Relaxed structures from a DFT study of an adatom of In on free-standing monolayer GaS

They can include metastable forms and reference structures, such as a clean host or a free molecule. Learned potentials proposed many of the starting structures, and made any amorphous part.

A slab (Ga72InS72, charge +1), relaxed in r2SCAN+rVV10:
145
Lattice="21.4627 0 0 -10.7314 18.5873 0 0 0 21" pbc="T T F"
S 0 2.092 7.069
S 3.585 2.07 7.108
S 7.158 2.066 7.126
S 10.731 2.065 7.127
S 14.305 2.067 7.125
S 17.878 2.071 7.109
S -1.792 5.172 7.121
S 1.792 5.172 7.119
S 5.369 5.166 7.126
S 8.944 5.164 7.127
S 12.519 5.164 7.128
S 16.094 5.166 7.127
S -3.578 8.263 7.129
S 0 8.264 7.126
S 3.578 8.263 7.127
S 7.155 8.261 7.127
S 10.732 8.26 7.128
S 14.309 8.261 7.129
S -5.365 11.357 7.129
S -1.789 11.359 7.129
S 1.788 11.359 7.128
S 5.365 11.357 7.126
S 8.943 11.355 7.127
S 12.521 11.355 7.128
S -7.148 14.449 7.121
S 7.148 14.449 7.117
S 10.732 14.446 7.109
S -3.575 14.455 7.127
S 0 14.456 7.128
S 3.574 14.455 7.125
S -8.919 17.541 7.071
S 8.92 17.541 7.071
S -5.356 17.553 7.119
S -1.786 17.554 7.127
S 1.786 17.554 7.126
S 5.356 17.553 7.117
Ga 0 0.001 8.046
Ga 3.586 0.002 8.16
Ga 7.163 0.002 8.198
Ga 10.731 0.002 8.202
Ga 14.3 0.003 8.197
Ga 17.877 0.002 8.16
Ga -1.794 3.104 8.161
Ga 1.794 3.104 8.16
Ga 5.376 3.103 8.193
Ga 8.948 3.101 8.202
Ga 12.515 3.101 8.202
Ga 16.087 3.104 8.194
Ga 0 6.203 8.193
Ga 3.584 6.202 8.198
Ga 7.16 6.198 8.202
Ga 10.732 6.196 8.203
Ga 14.303 6.198 8.203
Ga 17.879 6.202 8.2
Ga -5.367 9.293 8.205
Ga -1.789 9.296 8.203
Ga 1.789 9.296 8.202
Ga 5.367 9.293 8.202
Ga 8.944 9.288 8.202
Ga 12.52 9.288 8.204
Ga -3.575 12.389 8.203
Ga 0 12.391 8.203
Ga 3.576 12.389 8.201
Ga 7.152 12.383 8.198
Ga 10.732 12.379 8.195
Ga 14.311 12.382 8.201
Ga -8.94 15.481 8.161
Ga -5.359 15.486 8.193
Ga -1.786 15.489 8.202
Ga 1.786 15.489 8.201
Ga 5.36 15.486 8.19
Ga 8.94 15.48 8.161
Ga -0.001 0.001 10.46
Ga 3.617 0.024 10.6
Ga 7.166 0.004 10.636
Ga 10.731 0.002 10.64
Ga 14.298 0.004 10.635
Ga 17.845 0.024 10.6
Ga 1.83 3.12 10.6
Ga 5.388 3.111 10.633
Ga 8.95 3.102 10.64
Ga 12.514 3.102 10.64
Ga 16.075 3.11 10.634
Ga 19.633 3.12 10.602
Ga 0 6.201 10.629
Ga 3.587 6.203 10.636
Ga 7.161 6.199 10.64
Ga 10.732 6.196 10.642
Ga 14.302 6.199 10.641
Ga 17.876 6.203 10.638
Ga -1.789 9.295 10.641
Ga 1.789 9.295 10.639
Ga 5.368 9.292 10.64
Ga 8.943 9.285 10.64
Ga 12.52 9.285 10.642
Ga 16.095 9.292 10.643
Ga -3.576 12.39 10.641
Ga 0 12.391 10.641
Ga 3.576 12.39 10.638
Ga 7.152 12.38 10.636
Ga 10.731 12.365 10.635
Ga 14.31 12.38 10.639
Ga 8.944 15.441 10.601
Ga 12.518 15.44 10.601
Ga -5.361 15.487 10.629
Ga -1.787 15.489 10.64
Ga 1.787 15.489 10.638
Ga 5.361 15.487 10.627
S 0 2.031 11.633
S -8.973 17.571 11.631
S 8.972 17.571 11.631
S 3.579 2.066 11.702
S 7.157 2.066 11.715
S 10.732 2.065 11.718
S 14.306 2.065 11.715
S 17.883 2.066 11.703
S -1.787 5.153 11.705
S 1.788 5.154 11.704
S 5.368 5.164 11.715
S 8.943 5.163 11.718
S 12.519 5.163 11.719
S 16.095 5.164 11.717
S -3.576 8.259 11.718
S 0.001 8.255 11.714
S 3.577 8.259 11.717
S 7.154 8.26 11.718
S 10.731 8.26 11.719
S 14.308 8.26 11.72
S -5.366 11.36 11.719
S -1.789 11.358 11.718
S 1.79 11.358 11.717
S 5.367 11.36 11.716
S 8.942 11.356 11.716
S 12.52 11.356 11.718
S -7.162 14.463 11.707
S -3.582 14.46 11.714
S 0 14.457 11.716
S 3.582 14.459 11.711
S 7.161 14.462 11.704
S 10.731 14.454 11.704
S -5.374 17.559 11.705
S -1.79 17.555 11.717
S 1.79 17.554 11.716
S 5.374 17.558 11.704
In -10.728 18.585 13.931

A slab (Ga72InS72, charge +1), relaxed in r2SCAN+rVV10:
145
Lattice="21.4627 0 0 -10.7314 18.5873 0 0 0 21" pbc="T T F"
S 0.011 2.07 7.094
S 3.583 2.066 7.129
S 7.156 2.065 7.13
S 10.728 2.066 7.131
S 14.301 2.067 7.126
S 17.876 2.071 7.091
S -1.788 5.183 7.098
S 1.793 5.168 7.128
S 5.368 5.164 7.132
S 8.942 5.163 7.132
S 12.517 5.164 7.132
S 16.092 5.168 7.126
S -3.58 8.267 7.127
S 0.002 8.266 7.127
S 3.579 8.262 7.13
S 7.155 8.26 7.132
S 10.73 8.26 7.132
S 14.306 8.263 7.131
S -5.366 11.359 7.13
S -1.789 11.36 7.129
S 1.788 11.359 7.13
S 5.365 11.356 7.131
S 8.942 11.355 7.133
S 12.52 11.356 7.131
S 7.151 14.45 7.128
S 10.732 14.449 7.129
S -7.151 14.452 7.128
S -3.576 14.456 7.13
S -0.002 14.456 7.13
S 3.572 14.452 7.127
S -8.926 17.544 7.097
S 5.348 17.544 7.099
S 8.943 17.542 7.092
S -5.36 17.553 7.128
S -1.789 17.554 7.131
S 1.782 17.554 7.127
Ga -1.789 3.111 8.124
Ga -10.719 18.578 8.125
Ga 7.143 18.581 8.123
Ga 7.158 0.001 8.205
Ga 10.726 0.001 8.205
Ga 1.795 3.102 8.179
Ga 5.376 3.102 8.204
Ga 8.942 3.1 8.206
Ga 12.51 3.102 8.203
Ga 16.091 3.101 8.176
Ga -3.579 6.205 8.189
Ga 0.002 6.205 8.189
Ga 3.586 6.202 8.203
Ga 7.158 6.198 8.207
Ga 10.727 6.197 8.207
Ga 14.3 6.202 8.203
Ga -5.369 9.297 8.204
Ga -1.789 9.298 8.201
Ga 1.792 9.297 8.204
Ga 5.368 9.292 8.206
Ga 8.943 9.289 8.208
Ga 12.517 9.292 8.207
Ga -3.577 12.391 8.205
Ga -0.001 12.391 8.205
Ga 3.575 12.387 8.205
Ga 7.153 12.38 8.204
Ga 10.732 12.379 8.205
Ga 14.309 12.386 8.205
Ga -8.937 15.484 8.189
Ga -5.362 15.486 8.202
Ga -1.789 15.489 8.206
Ga 1.784 15.487 8.202
Ga 5.358 15.483 8.19
Ga 8.941 15.481 8.178
Ga -7.147 18.583 8.189
Ga 3.568 18.585 8.19
Ga 3.588 0.001 10.628
Ga 7.158 0.001 10.642
Ga 10.727 0.001 10.642
Ga 14.296 0.002 10.628
Ga -1.789 3.141 10.552
Ga 1.841 3.129 10.621
Ga 5.38 3.104 10.642
Ga 8.943 3.101 10.644
Ga 12.505 3.104 10.642
Ga 16.042 3.128 10.62
Ga 0.005 6.205 10.628
Ga 3.59 6.205 10.641
Ga 7.158 6.198 10.645
Ga 10.726 6.198 10.645
Ga 14.295 6.205 10.641
Ga 17.878 6.204 10.627
Ga -1.789 9.297 10.638
Ga 1.792 9.296 10.642
Ga 5.368 9.292 10.644
Ga 8.942 9.289 10.646
Ga 12.516 9.292 10.644
Ga 16.094 9.296 10.642
Ga -3.577 12.391 10.643
Ga 0 12.391 10.643
Ga 3.577 12.387 10.642
Ga 7.152 12.376 10.642
Ga 10.733 12.375 10.643
Ga 14.309 12.387 10.642
Ga 8.943 15.428 10.621
Ga -8.938 15.479 10.628
Ga -5.363 15.488 10.639
Ga -1.789 15.489 10.643
Ga 1.785 15.488 10.639
Ga 5.36 15.479 10.629
Ga -10.694 18.566 10.553
Ga 7.118 18.565 10.551
S -0.018 2.055 11.646
S 17.901 2.056 11.643
S 8.943 17.575 11.647
S 3.578 2.064 11.715
S 7.155 2.065 11.722
S 10.73 2.065 11.721
S 14.306 2.064 11.715
S -1.789 5.148 11.698
S 1.787 5.165 11.715
S 5.366 5.163 11.721
S 8.942 5.163 11.722
S 12.518 5.164 11.72
S 16.096 5.165 11.714
S -3.577 8.255 11.713
S -0.001 8.255 11.714
S 3.577 8.261 11.721
S 7.154 8.26 11.723
S 10.731 8.261 11.723
S 14.308 8.261 11.721
S -5.366 11.358 11.72
S -1.789 11.356 11.719
S 1.789 11.358 11.72
S 5.365 11.358 11.722
S 8.943 11.357 11.722
S 12.52 11.358 11.722
S -7.159 14.46 11.713
S -3.579 14.457 11.719
S 0.001 14.457 11.719
S 3.581 14.46 11.715
S 7.153 14.456 11.715
S 10.733 14.457 11.715
S -8.956 17.562 11.698
S -5.372 17.557 11.714
S -1.789 17.555 11.72
S 1.794 17.556 11.714
S 5.379 17.563 11.697
In 19.672 1.039 13.909

A slab (Ga72InS72, net moment 1 μB), relaxed in r2SCAN+rVV10:
145
Lattice="21.4627 0 0 -10.7314 18.5873 0 0 0 21" pbc="T T F"
S 14.271 2.023 7.053
S 3.565 2.067 7.147
S 7.145 2.063 7.136
S 10.717 2.06 7.123
S 17.827 2.099 7.109
S -1.785 5.166 7.147
S 1.79 5.166 7.145
S 5.365 5.162 7.145
S 8.942 5.162 7.131
S 12.525 5.16 7.114
S 16.115 5.216 7.053
S -3.571 8.277 7.135
S 0.002 8.261 7.149
S 7.154 8.261 7.142
S 10.732 8.262 7.131
S 14.306 8.276 7.123
S -5.366 11.367 7.137
S -1.786 11.363 7.144
S 8.943 11.36 7.145
S 12.517 11.368 7.136
S -7.157 14.46 7.144
S -3.579 14.458 7.144
S -0.002 14.452 7.144
S 3.578 14.455 7.149
S 7.153 14.454 7.145
S 10.724 14.466 7.147
S 1.778 17.541 7.135
S 5.365 17.55 7.147
S -8.94 17.553 7.123
S -5.37 17.556 7.144
S -1.795 17.551 7.137
S -0.029 2.08 7.157
S 3.578 8.26 7.15
S 1.79 11.358 7.15
S 5.367 11.359 7.15
S 8.916 17.572 7.157
Ga 0 0 8.173
Ga 3.574 -0.001 8.212
Ga 7.155 0.001 8.213
Ga 10.727 0.002 8.204
Ga 14.297 0.007 8.195
Ga 17.848 0.062 8.205
Ga 1.774 3.103 8.211
Ga 5.365 3.096 8.215
Ga 8.944 3.095 8.205
Ga 12.539 3.088 8.18
Ga 19.602 3.1 8.206
Ga 15.983 3.164 8.171
Ga 0 6.195 8.219
Ga 3.58 6.195 8.221
Ga 7.161 6.194 8.212
Ga 10.742 6.19 8.196
Ga 14.327 6.185 8.18
Ga 17.874 6.203 8.195
Ga -5.369 9.296 8.204
Ga -1.789 9.299 8.218
Ga 1.789 9.294 8.224
Ga 5.369 9.292 8.221
Ga 8.948 9.289 8.212
Ga 12.523 9.295 8.205
Ga -7.155 12.391 8.213
Ga -3.578 12.392 8.216
Ga -0.001 12.392 8.222
Ga 3.577 12.391 8.224
Ga 7.156 12.389 8.221
Ga 10.733 12.393 8.215
Ga -8.944 15.493 8.212
Ga -5.366 15.49 8.217
Ga -1.789 15.49 8.216
Ga 1.783 15.487 8.218
Ga 5.366 15.49 8.219
Ga 8.932 15.499 8.211
Ga 10.734 0.006 10.642
Ga 14.306 0.016 10.636
Ga 17.854 0.049 10.641
Ga 1.838 3.115 10.649
Ga 8.959 3.094 10.642
Ga 12.56 3.095 10.613
Ga 16.115 3.089 10.597
Ga 19.615 3.101 10.641
Ga 7.167 6.193 10.65
Ga 10.745 6.188 10.633
Ga 14.331 6.163 10.613
Ga 17.871 6.191 10.636
Ga 8.952 9.284 10.649
Ga 12.531 9.282 10.642
Ga 16.093 9.288 10.642
Ga 8.952 15.437 10.649
Ga -10.69 18.564 10.599
Ga 7.163 0.001 10.651
Ga 5.384 3.097 10.653
Ga 0.003 6.19 10.654
Ga 3.587 6.197 10.659
Ga -1.789 9.292 10.654
Ga 1.79 9.292 10.66
Ga 5.372 9.29 10.658
Ga -7.151 12.383 10.651
Ga -3.576 12.387 10.654
Ga 0 12.392 10.659
Ga 3.579 12.391 10.66
Ga 7.158 12.382 10.659
Ga 10.742 12.376 10.652
Ga -8.933 15.481 10.65
Ga -5.36 15.486 10.653
Ga -1.784 15.491 10.654
Ga 1.79 15.491 10.654
Ga 5.372 15.489 10.655
Ga -7.142 18.582 10.651
S 0.006 2.054 11.679
S 3.594 2.06 11.733
S 7.167 2.065 11.726
S 10.747 2.069 11.707
S 14.327 2.068 11.711
S 16.104 5.147 11.711
S -1.794 5.158 11.718
S 1.794 5.161 11.739
S 5.376 5.161 11.728
S 8.956 5.161 11.716
S 12.535 5.155 11.694
S 14.313 8.246 11.707
S -3.579 8.258 11.717
S 0.001 8.254 11.731
S 3.582 8.259 11.734
S 7.162 8.256 11.728
S 10.74 8.251 11.716
S 12.526 11.348 11.726
S -5.365 11.354 11.725
S -1.788 11.357 11.732
S 1.79 11.358 11.735
S 5.369 11.356 11.734
S 8.95 11.351 11.728
S 10.744 14.444 11.733
S -7.151 14.453 11.726
S -3.574 14.455 11.728
S 0.002 14.458 11.732
S 3.583 14.459 11.731
S 7.159 14.452 11.74
S -8.94 17.553 11.734
S -5.36 17.554 11.727
S -1.783 17.556 11.724
S 1.791 17.558 11.717
S 5.368 17.562 11.718
S 8.955 17.555 11.678
S 17.978 2.011 11.883
In 19.926 0.886 13.947

A slab (Ga72InS72, net moment 1 μB), relaxed in r2SCAN+rVV10:
145
Lattice="21.4627 0 0 -10.7314 18.5873 0 0 0 21" pbc="T T F"
S 10.791 14.442 7.049
S 3.584 2.062 7.146
S 1.788 5.149 7.147
S -1.785 5.162 7.127
S 5.369 5.16 7.146
S 8.947 5.16 7.143
S 12.525 5.159 7.147
S -3.573 8.253 7.145
S 0.002 8.253 7.145
S 3.575 8.251 7.137
S 7.156 8.258 7.132
S 10.737 8.258 7.133
S 14.317 8.251 7.139
S 5.357 11.345 7.124
S 12.534 11.347 7.124
S -5.356 11.352 7.139
S -1.786 11.354 7.145
S 1.785 11.352 7.139
S 8.946 11.362 7.116
S 7.101 14.441 7.054
S -7.134 14.453 7.137
S -3.57 14.455 7.146
S -0.002 14.455 7.146
S 3.563 14.452 7.139
S 8.948 17.482 7.114
S 0.003 2.029 7.164
S 17.892 2.027 7.161
S 7.158 2.064 7.151
S 10.737 2.063 7.152
S 14.311 2.061 7.15
S 16.105 5.147 7.152
S -8.936 17.555 7.152
S -5.361 17.554 7.151
S -1.784 17.554 7.153
S 1.793 17.554 7.153
S 5.367 17.553 7.153
Ga -1.786 3.094 8.178
Ga 1.791 3.082 8.212
Ga 5.371 3.098 8.222
Ga 8.947 3.098 8.222
Ga 12.524 3.098 8.224
Ga 16.106 3.078 8.216
Ga -3.571 6.19 8.215
Ga 0.001 6.19 8.214
Ga 3.579 6.193 8.216
Ga 7.16 6.2 8.213
Ga 10.734 6.2 8.214
Ga 14.313 6.192 8.218
Ga -5.363 9.291 8.215
Ga -1.786 9.29 8.217
Ga 1.793 9.29 8.214
Ga 5.367 9.293 8.206
Ga 8.946 9.303 8.197
Ga 12.525 9.295 8.207
Ga -7.152 12.384 8.206
Ga -3.575 12.388 8.217
Ga 0.003 12.388 8.218
Ga 3.58 12.383 8.207
Ga 7.157 12.41 8.182
Ga 10.734 12.413 8.18
Ga 8.946 15.349 8.173
Ga -5.358 15.484 8.22
Ga -1.786 15.485 8.224
Ga 1.787 15.483 8.221
Ga 5.369 15.472 8.2
Ga 12.522 15.472 8.196
Ga 7.196 18.518 8.213
Ga 10.699 18.521 8.212
Ga -7.151 18.585 8.222
Ga -3.573 18.585 8.225
Ga 0.004 18.584 8.226
Ga 3.583 18.583 8.224
Ga -1.786 3.143 10.603
Ga 1.835 3.133 10.65
Ga 5.373 9.305 10.643
Ga 8.946 9.307 10.634
Ga 12.517 9.309 10.644
Ga 3.586 12.387 10.644
Ga 7.171 12.422 10.615
Ga 10.714 12.431 10.614
Ga 14.303 12.389 10.643
Ga 5.379 15.474 10.64
Ga 8.932 15.508 10.599
Ga 12.507 15.478 10.637
Ga 7.187 18.532 10.648
Ga 10.706 18.536 10.65
Ga 3.578 0.004 10.657
Ga 7.157 -0.001 10.662
Ga 10.736 -0.001 10.663
Ga 14.316 0.001 10.659
Ga 5.377 3.104 10.661
Ga 8.947 3.102 10.66
Ga 12.518 3.103 10.663
Ga 16.062 3.128 10.655
Ga -3.576 6.207 10.654
Ga 0.006 6.206 10.652
Ga 3.589 6.21 10.653
Ga 7.162 6.206 10.65
Ga 10.732 6.206 10.651
Ga 14.303 6.21 10.655
Ga -5.368 9.299 10.652
Ga -1.786 9.298 10.654
Ga 1.797 9.298 10.651
Ga -3.578 12.392 10.655
Ga 0.005 12.392 10.655
Ga -5.366 15.488 10.656
Ga -1.786 15.486 10.661
Ga 1.792 15.486 10.657
S 0.001 2.078 11.68
S 3.583 2.07 11.741
S 7.159 2.067 11.736
S 10.734 2.067 11.737
S 14.311 2.068 11.743
S 17.896 2.075 11.687
S -1.785 5.165 11.736
S 1.797 5.18 11.735
S 5.373 5.171 11.729
S 8.946 5.169 11.729
S 12.52 5.17 11.731
S 16.095 5.179 11.735
S -3.576 8.264 11.729
S 0.004 8.264 11.727
S 3.586 8.269 11.726
S 7.162 8.271 11.717
S 10.73 8.271 11.718
S 14.304 8.271 11.727
S -5.368 11.361 11.726
S -1.787 11.36 11.729
S 1.794 11.359 11.726
S 5.378 11.364 11.709
S 8.946 11.374 11.695
S 12.51 11.37 11.708
S -7.158 14.456 11.718
S -3.578 14.456 11.733
S 0.003 14.455 11.734
S 3.582 14.453 11.72
S 7.163 14.463 11.716
S 10.717 14.475 11.711
S 5.378 17.548 11.722
S -8.946 17.551 11.72
S -5.368 17.556 11.734
S -1.785 17.554 11.736
S 1.797 17.555 11.735
S 8.947 17.669 11.898
In 19.689 1.31 13.951

A slab (Ga72InS72, net moment 1 μB), relaxed in r2SCAN+rVV10:
145
Lattice="21.4627 0 0 -10.7314 18.5873 0 0 0 21" pbc="T T F"
S 0 2.079 7.124
S 3.573 2.065 7.148
S 7.154 2.076 7.145
S 10.731 2.076 7.142
S 14.309 2.076 7.145
S 17.89 2.065 7.147
S -1.787 5.17 7.144
S 1.788 5.17 7.144
S 5.361 5.168 7.137
S 8.942 5.175 7.132
S 12.521 5.175 7.132
S 16.102 5.167 7.137
S -3.571 8.268 7.138
S 0 8.27 7.144
S 3.571 8.268 7.138
S 7.143 8.262 7.125
S 10.731 8.279 7.117
S 14.32 8.262 7.124
S -5.348 11.368 7.137
S -1.784 11.37 7.144
S 1.784 11.371 7.145
S 5.348 11.368 7.137
S 8.886 11.359 7.055
S 12.577 11.359 7.054
S 10.732 14.397 7.111
S -7.15 14.47 7.148
S -3.576 14.47 7.149
S 3.576 14.47 7.15
S 7.149 14.469 7.148
S -5.362 17.566 7.145
S -1.789 17.567 7.15
S 5.362 17.566 7.145
S 0 14.469 7.151
S -8.944 17.532 7.157
S 8.944 17.531 7.158
S 1.789 17.567 7.15
Ga 0 0.009 8.173
Ga 7.156 0.014 8.221
Ga 10.731 0.015 8.221
Ga 14.307 0.014 8.222
Ga -1.786 3.106 8.212
Ga 1.786 3.106 8.212
Ga 5.365 3.109 8.215
Ga 8.945 3.116 8.213
Ga 12.518 3.116 8.213
Ga 16.098 3.109 8.215
Ga -3.578 6.206 8.213
Ga 0 6.206 8.216
Ga 3.579 6.206 8.213
Ga 7.153 6.21 8.206
Ga 10.732 6.22 8.197
Ga 14.31 6.21 8.206
Ga -5.366 9.3 8.206
Ga -1.789 9.304 8.217
Ga 1.789 9.304 8.217
Ga 5.366 9.3 8.206
Ga 8.943 9.327 8.182
Ga 12.52 9.327 8.182
Ga 10.732 12.268 8.175
Ga -7.153 12.389 8.197
Ga -3.572 12.399 8.219
Ga 0 12.401 8.222
Ga 3.572 12.399 8.22
Ga 7.153 12.389 8.198
Ga 8.978 15.435 8.207
Ga 12.485 15.436 8.207
Ga -5.366 15.501 8.22
Ga -1.788 15.501 8.224
Ga 1.788 15.501 8.224
Ga 5.366 15.501 8.221
Ga -7.157 18.583 8.211
Ga 7.157 18.583 8.211
Ga 3.617 0.045 10.649
Ga 17.846 0.044 10.649
Ga 0.001 0.058 10.598
Ga 8.947 3.121 10.65
Ga 7.159 6.222 10.644
Ga 10.732 6.222 10.635
Ga 14.304 6.222 10.644
Ga -5.372 9.303 10.644
Ga 5.373 9.303 10.644
Ga 8.96 9.341 10.615
Ga 12.503 9.341 10.615
Ga 7.167 12.392 10.638
Ga 10.731 12.423 10.6
Ga 14.296 12.392 10.638
Ga 8.971 15.448 10.642
Ga 12.492 15.448 10.642
Ga 7.161 0.019 10.66
Ga 10.732 0.018 10.658
Ga 14.302 0.019 10.66
Ga -1.791 3.121 10.651
Ga 1.791 3.121 10.651
Ga 5.375 3.125 10.653
Ga 12.516 3.121 10.65
Ga 16.088 3.125 10.653
Ga -3.582 6.213 10.651
Ga 0 6.213 10.653
Ga 3.582 6.213 10.651
Ga -1.791 9.307 10.654
Ga 1.791 9.307 10.654
Ga -3.579 12.402 10.655
Ga 0 12.402 10.659
Ga 3.579 12.402 10.656
Ga -5.369 15.505 10.655
Ga -1.789 15.502 10.661
Ga 1.789 15.502 10.661
Ga 5.369 15.505 10.655
S 0 2.08 11.732
S 3.582 2.093 11.733
S 7.158 2.086 11.728
S 10.732 2.085 11.728
S 14.305 2.086 11.729
S 17.881 2.093 11.733
S -1.79 5.178 11.727
S 1.79 5.179 11.727
S 5.372 5.185 11.726
S 8.947 5.186 11.717
S 12.516 5.186 11.717
S 16.091 5.185 11.726
S -3.58 8.275 11.725
S 0 8.275 11.728
S 3.581 8.275 11.725
S 7.165 8.282 11.71
S 10.732 8.288 11.696
S 14.298 8.283 11.709
S -5.37 11.37 11.718
S -1.79 11.371 11.733
S 1.79 11.371 11.733
S 5.37 11.37 11.718
S 8.954 11.384 11.713
S 12.509 11.384 11.713
S -7.162 14.466 11.718
S -3.582 14.471 11.732
S 0 14.469 11.735
S 3.582 14.471 11.732
S 7.162 14.466 11.719
S -8.949 17.577 11.679
S -5.364 17.571 11.74
S -1.787 17.57 11.734
S 1.788 17.57 11.735
S 5.365 17.571 11.74
S 8.95 17.577 11.678
S 10.731 14.576 11.885
In 10.731 16.829 13.946

A slab (Ga72InS72, charge +1), relaxed in HSE06:
145
Lattice="21.5908 0 0 -10.7954 18.6982 0 0 0 21" pbc="T T F"
S 0 2.104 7.035
S -8.973 17.646 7.036
S 8.974 17.646 7.035
S 3.607 2.082 7.075
S 7.201 2.079 7.088
S 10.796 2.078 7.09
S 14.39 2.079 7.088
S 17.985 2.082 7.075
S -1.802 5.202 7.083
S 1.803 5.202 7.083
S 5.401 5.197 7.088
S 8.998 5.194 7.09
S 12.594 5.194 7.089
S 16.19 5.196 7.088
S -3.599 8.312 7.09
S 0 8.313 7.088
S 3.6 8.312 7.09
S 7.198 8.31 7.09
S 10.796 8.309 7.089
S 14.394 8.31 7.09
S -5.397 11.425 7.09
S -1.799 11.427 7.091
S 1.799 11.427 7.091
S 5.397 11.425 7.09
S 8.996 11.423 7.088
S 12.596 11.423 7.088
S -7.191 14.536 7.083
S -3.596 14.542 7.089
S 0 14.543 7.091
S 3.596 14.542 7.088
S 7.192 14.536 7.083
S 10.796 14.534 7.074
S -5.389 17.658 7.084
S -1.797 17.659 7.09
S 1.798 17.66 7.09
S 5.389 17.658 7.083
Ga 0 0 8.002
Ga 3.606 0.001 8.118
Ga 17.985 0.001 8.117
Ga -1.804 3.122 8.117
Ga 1.804 3.122 8.117
Ga 5.409 3.123 8.147
Ga 16.182 3.123 8.147
Ga 0 6.24 8.146
Ga 10.796 12.452 8.147
Ga -8.994 15.575 8.117
Ga -5.391 15.578 8.147
Ga 5.392 15.578 8.146
Ga 8.994 15.574 8.117
Ga 7.206 0.003 8.152
Ga 10.796 0.002 8.156
Ga 14.386 0.003 8.152
Ga 9.001 3.12 8.155
Ga 12.59 3.12 8.155
Ga 3.606 6.239 8.152
Ga 7.203 6.235 8.154
Ga 10.796 6.233 8.155
Ga 14.389 6.235 8.154
Ga 17.986 6.239 8.152
Ga -5.399 9.348 8.155
Ga 5.4 9.348 8.155
Ga 8.997 9.343 8.154
Ga 12.594 9.343 8.154
Ga -1.8 9.351 8.155
Ga 1.8 9.351 8.155
Ga -3.597 12.463 8.155
Ga 0 12.465 8.156
Ga 3.597 12.463 8.155
Ga 7.196 12.456 8.152
Ga 14.396 12.456 8.152
Ga -1.797 15.581 8.155
Ga 1.797 15.581 8.155
Ga 0 0 10.44
Ga 3.636 0.023 10.582
Ga 7.208 0.005 10.614
Ga 10.796 0.002 10.618
Ga 14.384 0.005 10.614
Ga 17.955 0.023 10.582
Ga 1.838 3.137 10.582
Ga 5.422 3.13 10.611
Ga 9.003 3.121 10.617
Ga 12.589 3.121 10.617
Ga 16.17 3.13 10.611
Ga 19.753 3.137 10.582
Ga 0 6.237 10.606
Ga 3.608 6.239 10.614
Ga 7.204 6.236 10.617
Ga 10.796 6.233 10.617
Ga 14.387 6.236 10.617
Ga 17.983 6.239 10.614
Ga 5.4 9.348 10.618
Ga 8.997 9.341 10.616
Ga 12.594 9.341 10.617
Ga 16.191 9.348 10.617
Ga -1.799 9.35 10.616
Ga 1.8 9.35 10.616
Ga 10.796 12.438 10.61
Ga -3.598 12.464 10.616
Ga 0 12.465 10.617
Ga 3.598 12.464 10.616
Ga 7.196 12.454 10.614
Ga 14.395 12.454 10.614
Ga 8.998 15.538 10.582
Ga 12.593 15.538 10.582
Ga -5.394 15.58 10.607
Ga -1.798 15.582 10.617
Ga 1.798 15.582 10.616
Ga 5.394 15.579 10.607
S 0 2.04 11.608
S -9.029 17.678 11.607
S 9.029 17.678 11.608
S 3.603 2.08 11.671
S 7.2 2.079 11.684
S 10.796 2.078 11.686
S 14.392 2.079 11.684
S 17.989 2.079 11.671
S -1.798 5.185 11.674
S 1.799 5.185 11.674
S 5.4 5.196 11.684
S 8.997 5.194 11.686
S 12.594 5.194 11.686
S 16.191 5.195 11.684
S -3.598 8.309 11.684
S 0 8.304 11.681
S 3.599 8.309 11.684
S 7.198 8.31 11.686
S 10.796 8.309 11.685
S 14.394 8.31 11.686
S -5.399 11.427 11.684
S -1.8 11.426 11.684
S 1.8 11.426 11.684
S 5.399 11.428 11.684
S 8.996 11.424 11.683
S 12.595 11.424 11.684
S -7.204 14.548 11.674
S -3.604 14.546 11.682
S 0 14.544 11.684
S 3.604 14.546 11.681
S 7.205 14.549 11.674
S 10.796 14.538 11.671
S -5.406 17.663 11.674
S -1.801 17.66 11.685
S 1.801 17.66 11.684
S 5.407 17.663 11.674
In -0.002 0.001 13.965
